electron-impact fragmentation of OsO₂F₂ gas into the cation OsO₂F⁺ and the atomic anion F⁻ / CCSD(T)//ωB97X-D3(BJ) (remark: not checked against measurements; some of this molecule's thresholds have a large triples correction) / thermochemical threshold energy at 0 K: 10.12 eV
the gas-phase ion-pair formation e⁻ + CoCl(OH) → CoCl⁺ + OH⁻ + e⁻ / r2SCAN-D4//ωB97X-D3(BJ) (remark: not checked against measurements) / thermochemical threshold energy at 0 K: 11.26 eV
gas-phase dissociative ionization e⁻ + SeCl(NEtMe) → SeCl⁺ + NEtMe + 2 e⁻ / PBE0-D3(BJ)//ωB97X-D3(BJ) (remark: not checked against measurements) / thermochemical threshold energy at 0 K: 11.54 eV
gas-phase ion-pair formation e⁻ + Ru(CO)3(PMe3) → Ru(CO)2(PMe3)⁻ + CO⁺ + e⁻ / PBE0-D3(BJ)//ωB97X-D3(BJ) (remark: not checked against measurements) / thermochemical threshold energy at 0 K: 14.95 eV
gas-phase dissociative ionization e⁻ + HMe-amd → CH3NCCH3 + NHMe⁺ (rearranged) + 2 e⁻, parent molecule: N,N'-dimethylacetamidine / ωB97M-V//ωB97X-D3(BJ) / thermochemical threshold energy at 0 K: 9.85 eV
the gas-phase ion-pair formation e⁻ + CF3OCH3 → CF3O⁻ + CH3⁺ + e⁻, parent molecule: methyl trifluoromethyl ether / B2GP-PLYP-D3(BJ)//ωB97X-D3(BJ) (remark: not checked against measurements) / thermochemical threshold energy at 0 K: 9.32 eV
reaction NiF(OH)(g) + e⁻ → NiF⁺(g) + OH(g) + 2e⁻ / r2SCAN-D4//ωB97X-D3(BJ) (remark: not checked against measurements) / thermochemical threshold energy at 0 K: 13.51 eV
gas-phase DEA pathway of Sn(SiCl₃)Cl₃ with SnCl₃⁻ as the ionic fragment and SiCl₃ as the neutral fragment / B2GP-PLYP-D3(BJ)//ωB97X-D3(BJ) (remark: not checked against measurements) / thermochemical threshold energy at 0 K: -1.47 eV
gas-phase ion-pair formation e⁻ + MoMeF4 → MoMeF3⁺ + F⁻ + e⁻ / ωB97M-V//ωB97X-D3(BJ) (remark: not checked against measurements) / thermochemical threshold energy at 0 K: 9.53 eV
the gas-phase dissociative electron attachment e⁻ + CH3C≡CH → CH2C≡CH⁻ + H, parent molecule: propyne / ωB97M-V//ωB97X-D3(BJ) (remark: not checked against measurements) / thermochemical threshold energy at 0 K: 2.93 eV
the gas-phase dissociative electron attachment e⁻ + CHFBr → CFBr⁻ + H / CCSD(T)//ωB97X-D3(BJ) (remark: not checked against measurements) / thermochemical threshold energy at 0 K: 1.93 eV
gas-phase dissociative electron attachment e⁻ + MoCp → Mo⁻ + Cp / r2SCAN-D4//ωB97X-D3(BJ) (remark: not checked against measurements) / thermochemical threshold energy at 0 K: 1.77 eV
electron-impact fragmentation of BH₂(SiH₃) gas into the cation BH(SiH₃)⁺ and the atomic anion H⁻ / ωB97M-V//ωB97X-D3(BJ) (remark: not checked against measurements) / thermochemical threshold energy at 0 K: 11.02 eV
the gas-phase dissociative ionization e⁻ + As(SiH3)3 → As(SiH3)2⁺ (rearranged) + SiH3 + 2 e⁻ / CCSD(T)//ωB97X-D3(BJ) (remark: not checked against measurements) / thermochemical threshold energy at 0 K: 10.82 eV
Cl atom elimination from SF₄Cl upon gas-phase electron capture to leave the SF₄⁻ anion / ωB97M-V//ωB97X-D3(BJ) (remark: not checked against measurements) / thermochemical threshold energy at 0 K: -1.33 eV
the gas-phase dissociative electron attachment e⁻ + P2H4 → PH2⁻ + PH2, parent molecule: diphosphane / r2SCAN-D4//ωB97X-D3(BJ) (remark: not checked against measurements) / thermochemical threshold energy at 0 K: 1.14 eV